Calculated properties

β-Si3N4(0001) with 6.0 NH2 and 6.0 NH per nm², surface Si atom (bonded to 3 N, and to S of the adsorbate; 1.4 Å below the adsorbate-free surface's top heavy atom) beside reacted atomic S (turned into H2NS (with NH2 from the slab, on Si)), coverage 0.67 per nm² / r2SCAN ΔSCF on r2SCAN+rVV10 geometries (remark: its lab check passed, but had no case like this; other products may be lower) / core-level Si 2p3/2 binding energy (from the vacuum level of the adsorbate-free surface, calibrated to one measured line) 104.82 eV / core-level Si 2p3/2 binding-energy shift (relative to the substrate's own line) 0.15 eV / initial-state part of the Si 2p3/2 shift (relative to the substrate's own line) 0.22 eV / final-state (screening) part of the Si 2p3/2 shift (relative to the substrate's own line) -0.07 eV
bare (111)-oriented rhodium surface, Si atom (in SiH; bonded to H, and to 3 Rh of the surface) of reacted SiH4 (split into SiH (on Rh) and 3 × H (on Rh)), adsorbed at an areal density of 1.01/nm² / RPBE ΔSCF on r2SCAN+rVV10 geometries (remark: its lab check passed, but had no case like this; other products may be lower) / core-level Si 2p3/2 binding energy (from the Fermi level, calibrated to one measured line) 99.17 eV
bare (110)-oriented molybdenum surface, Si atom (in C3H7Si; bonded to C, and to 4 Mo of the surface) of reacted Si(nPr)Cl3 (split into C3H7Si (on Mo) and 3 × Cl (on Mo)), adsorbed at an areal density of 0.89/nm² / RPBE ΔSCF on r2SCAN+rVV10 geometries (remark: its lab check passed, but had no case like this; other products may be lower) / core-level Si 2p3/2 binding energy (from the Fermi level, calibrated to one measured line) 98.64 eV
2×1-reconstructed Si(100) slab with both atoms of every dimer singly F-terminated, surface Si atom (bonded to 3 Si, and to Cl of the adsorbate; 1.5 Å below the adsorbate-free surface's top heavy atom) beside reacted SiHCl3 (split into Cl2FHSi (with F from the slab, with no bond to the surface) and Cl (on Si)), adsorbed at an areal density of 0.85/nm² / r2SCAN ΔSCF on r2SCAN+rVV10 geometries (remark: its lab check passed, but had no case like this; other products may be lower) / core-level Si 2p3/2 binding energy (from the vacuum level of the adsorbate-free surface, calibrated to one measured line) 106.38 eV / core-level Si 2p3/2 binding-energy shift (relative to the substrate's own line) 0.83 eV / initial-state part of the Si 2p3/2 shift (relative to the substrate's own line) 0.58 eV / final-state (screening) part of the Si 2p3/2 shift (relative to the substrate's own line) 0.25 eV
clean (010) face of orthorhombic NiSi (Pnma, shortest axis b), surface Si atom (bonded to H, 4 Ni and Si; 0.2 Å above the adsorbate-free surface's top heavy atom) beside adsorbed atomic H, adsorbed at an areal density of 0.89/nm² / r2SCAN ΔSCF on r2SCAN+rVV10 geometries (remark: its lab check passed, but had no case like this; the thin slab distorts; the surface is metastable, as it has a lower form) / core-level Si 2p3/2 binding energy (from the Fermi level, calibrated to one measured line) 99.15 eV / core-level Si 2p3/2 binding-energy shift (relative to the substrate's own line) -0.41 eV / initial-state part of the Si 2p3/2 shift (relative to the substrate's own line) -0.51 eV / final-state (screening) part of the Si 2p3/2 shift (relative to the substrate's own line) 0.10 eV
bare C54-phase TiSi₂(001), surface Si atom (bonded to 4 Ti and 2 Si, and to Mg of the adsorbate; level with the adsorbate-free surface's top heavy atom; one of 2 alike) beside intact adsorbed MgCp2, adsorbed at an areal density of 0.64/nm² / PBEsol ΔSCF on r2SCAN+rVV10 geometries (remark: its lab check passed, but had no case like this; the thin slab distorts; the surface is metastable, as it has a lower form; partly dissociated, with a bond stretched by over 18%) / core-level Si 2p3/2 binding energy (from the Fermi level, calibrated to one measured line) 99.30 eV / core-level Si 2p3/2 binding-energy shift (relative to the substrate's own line) 0.15 eV
amorphous SiO₂ surface with OH at an areal density of 4.1 nm⁻², surface Si atom (bonded to 3 O, and to O of the adsorbate; 1.2 Å below the adsorbate-free surface's top heavy atom) beside reacted MeCHO (inserted into a surface Si-O bond), adsorbed at an areal density of 0.69/nm² / HSE06 ΔSCF on r2SCAN+rVV10 geometries (remark: its lab check passed, but had no case like this; one small patch, and a learned potential made the glass; the surface is metastable, as it has a lower form; other products may be lower) / core-level Si 2p3/2 binding energy (from the vacuum level of the adsorbate-free surface, calibrated to one measured line) 108.81 eV / core-level Si 2p3/2 binding-energy shift (relative to the substrate's own line) -0.10 eV
CoSi₂(111) (bare, Si-Co-Si termination), Si atom (in SiH3; bonded to 3 H, and to Co and Si of the surface) of reacted Si2H6 (split into SiH3 (on Co) and SiH3 (on Co and Si)), adsorbed at an areal density of 0.91/nm² / r2SCAN ΔSCF on r2SCAN+rVV10 geometries (remark: its lab check passed, but had no case like this; other products may be lower) / core-level Si 2p3/2 binding energy (from the Fermi level, calibrated to one measured line) 99.90 eV / core-level Si 2p3/2 binding-energy shift (relative to the substrate's own line) 0.51 eV / initial-state part of the Si 2p3/2 shift (relative to the substrate's own line) 0.06 eV / final-state (screening) part of the Si 2p3/2 shift (relative to the substrate's own line) 0.45 eV
bare RuAl(110), Si atom (in H4NSi3; bonded to H and N, and to 2 Ru and Al of the surface) of reacted trisilylamine (split into H4NSi3 (on Al and Ru) and 5 × H (on Ru)), coverage 1.00 per nm² / RPBE ΔSCF on r2SCAN+rVV10 geometries (remark: its lab check passed, but had no case like this; other products may be lower) / core-level Si 2p3/2 binding energy (from the Fermi level, calibrated to one measured line) 99.37 eV
gaseous trimethyl(pyrrolidino)silane (SiMe3(NC4H8)), Si atom (bonded to N and 3 C), isolated gas-phase molecule / RPBE ΔSCF on r2SCAN+rVV10 geometries / core-level Si 2p3/2 binding energy (from the vacuum level, calibrated to one measured line) 105.63 eV / core-level Si 2p3/2 binding-energy shift (relative to Si bonded to 4 H in gaseous SiH4) -1.47 eV
(0001) face of ruthenium with 25% of its hcp hollows filled by oxygen in a 2×2 superstructure, Si atom (in HISi; bonded to H and I, and to O and Ru of the surface) of reacted SiH2I2 (split into HISi (on O and Ru), H (on Ru) and I (on Ru)), adsorbed at an areal density of 0.99/nm² / r2SCAN ΔSCF on r2SCAN+rVV10 geometries (remark: its lab check passed, but had no case like this; other products may be lower) / core-level Si 2p3/2 binding energy (from the Fermi level, calibrated to one measured line) 100.03 eV
amorphous Al₂O₃ surface with OH at an areal density of 7.2 nm⁻², Si atom (bonded to C and 3 Cl, and to O of the surface) of intact adsorbed SiMeCl3, adsorbed at an areal density of 0.90/nm² / HSE06 ΔSCF on r2SCAN+rVV10 geometries (remark: its lab check passed, but had no case like this; one small patch, and a learned potential made the glass; the surface is metastable, as it has a lower form; at best metastable, as a reacted form is lower; a bond of the surface opens) / core-level Si 2p3/2 binding energy (from the vacuum level of the adsorbate-free surface, calibrated to one measured line) 107.90 eV